DFT results

Calculations on a (010) slab of Ag2O6TeZn2 (space group C2/m) (13.8 Å thick) with r2SCAN yield an ionization energy of 5.25 eV.
With BEEF-vdW, we obtain for a sheet of GeP (space group R3m) (1L) an ionization energy of 6.11 eV.
With vdW-DF-cx, we obtain for a (010) slab of AlGa2P3 (space group Cc) (5.8 Å thick) an ionization energy of 5.56 eV.
With HSE12s, we obtain for a (100) slab of ordered ZnS0.4Te0.6 (space group I-4m2) (8.2 Å thick) an ionization energy of 5.73 eV.
With r2SCAN, we obtain for a (001) slab of AuInTe2 (space group I-42m) (20.7 Å thick) an ionization energy of 5.75 eV.
Calculations on the (001) surface of ZrSi2O6 (space group C2/c) (7.6 Å film) with HSE06 yield an ionization energy of 7.65 eV.
With r2SCAN+D4, we obtain for the (010) surface of LiCaGaN2 (space group P21/c) (6.9 Å film) an ionization energy of 4.04 eV.
Calculations on a (101) slab of Br2Cl4Rb2Zr (space group I4/m) (11.9 Å thick) with LDA yield an ionization energy of 6.77 eV.
Calculations on the (010) surface of FeAsSe (space group P21/c) (11.6 Å film) with HLE16 yield an ionization energy of 5.77 eV.
With r2SCAN, we obtain for a (010) slab of CdSe2Te3Zn4 (space group Cm) (8.5 Å thick) an ionization energy of 5.67 eV.
Calculations on the (11-20) surface of Sr2YSbO6 (space group R-3) (8.8 Å film) with HLE16 yield an ionization energy of 6.84 eV.
Calculations on a (110) slab of AlH6LiRb2 (space group Fm-3m) (5.6 Å thick) with r2SCAN yield an ionization energy of 4.24 eV.
Calculations on the (010) surface of CoAsS (space group Pca21) (11.0 Å film) with mTASK yield an ionization energy of 4.96 eV.
Calculations on a sheet of Mo2S2SeTe (space group Cm) (N = 2 layers) with HSE06+D3 (remark: doubtful) yield an ionization energy of 6.04 eV.
With PBEsol, we obtain for a (11-20) slab of BiCsSTe (space group R3m) (6.5 Å thick) an ionization energy of 4.70 eV.
With TASK, we obtain for a (11-20) film of KScSe2 (about 14 Å thick (on the ordered crystal's own axes)) an ionization energy of 4.49 eV.
With PBEsol, we obtain for a (010) slab of Cs2F4O2Te (space group C2/m) (12.5 Å thick) an ionization energy of 6.17 eV.
With HISS, we obtain for the (100) surface of GeSi3 (space group Pmmn) (9.7 Å film, hydrogen-capped) an ionization energy of 5.22 eV.
With SG4, we obtain for the (110) surface of Ba2Zr3O8 (space group C2/m) (11.5 Å film) an ionization energy of 4.89 eV.
Calculations on a (100) slab of ordered CdS0.8Te0.2 (space group I-4m2) (4.2 Å thick) with r2SCAN yield an ionization energy of 5.51 eV.
With r2SCAN+D3(BJ)-ATM, we obtain for a (100) slab of Be3O4Zn (space group I-42m) (8.0 Å thick) an ionization energy of 7.01 eV.
With PBEsol, we obtain for a (100) slab of Cd3SeTe4Zn2 (space group I-4m2) (8.8 Å thick) an ionization energy of 5.21 eV.
With HISS, we obtain for a (010) slab of S3SnZr (space group Pnma) (7.4 Å thick) an ionization energy of 6.72 eV.
Calculations on a (001) slab of As2Zn (space group P43212) (9.7 Å thick) with MS0 yield an ionization energy of 4.87 eV.
With PBEsol, we obtain for a (100) slab of Cl3FRb2V (space group Immm) (8.4 Å thick) (remark: not the ground state) an ionization energy of 2.29 eV.
With HSE06, we obtain for a (001) slab of Br4Cl2ReTl2 (space group C2/m) (17.7 Å thick) (remark: not the ground state) an ionization energy of 6.71 eV.
Calculations on a sheet of S4SnTe (space group P2/m) (1L) with r2SCAN+D3(BJ)-ATM yield an ionization energy of 6.11 eV.
Calculations on a (110) slab of FrInO2 (space group I-42d) (20.2 Å thick) with r2SCAN yield an ionization energy of 4.63 eV.
Calculations on a (100) slab of BeHg3S4 (space group I-42m) (11.2 Å thick) with r2SCAN yield an ionization energy of 6.54 eV.
With rVV10, we obtain for a sheet of PbMnBr4 (space group P2/m) (2 layers) an ionization energy of 6.30 eV.
Calculations on a (100) slab of ordered Sr0.8Ca0.2S (space group I4/mmm) (4.2 Å thick) with r2SCAN yield an ionization energy of 4.84 eV.
Calculations on a (100) slab of CuFSSr (space group P4/nmm) (13.6 Å thick) with SG4 yield an ionization energy of 3.66 eV.